Computed values

According to r²SCAN, Pd6CuGa2 (P42/mnm) has an average atomic basin volume of palladium from Bader analysis of 15.8 Å^3, an average atomic basin volume of copper from Bader analysis of 10.5 Å^3 and an average atomic basin volume of gallium from Bader analysis of 11.6 Å^3.
According to r²SCAN, CaHf₂Pd₉ (P4/mmm) has an average atomic basin volume of calcium from Bader analysis of 11.4 Å^3, an average atomic basin volume of hafnium from Bader analysis of 12.4 Å^3 and an average atomic basin volume of palladium from Bader analysis of 17.6 Å^3.
According to r²SCAN, SrMg3Rh2 (P6/mmm) has an average atomic basin volume of strontium from Bader analysis of 20.1 Å^3, an average atomic basin volume of magnesium from Bader analysis of 8.3 Å^3 and an average atomic basin volume of rhodium from Bader analysis of 40.1 Å^3.
At the r²SCAN level, Ag₇Al₅Ba (Imm2) shows an average atomic basin volume of barium from Bader analysis of 23.8 Å^3, an average atomic basin volume of silver from Bader analysis of 21.2 Å^3 and an average atomic basin volume of aluminum from Bader analysis of 14.2 Å^3.